Mg₂Pd₂Ga₃ in C2/m by r²SCAN → formation energy from the elements -0.55 eV/atom
ordered Zr₀.₅Hf₀.₅O₂ in Pmmm by r2SCAN+rVV10 (remark: doubtful: it includes the strain energy of another functional's geometry) → formation energy from the elements -3.86 eV/atom
Be₃Zn₂CdSe₃Te₃ in Cm by GGA-PBEsol → formation energy from the elements -0.41 eV/atom
potassium tetrachloroplumbate(II) in C2/m by PET-OMat-S (machine-learned potential) → formation energy from the elements -1.77 eV/atom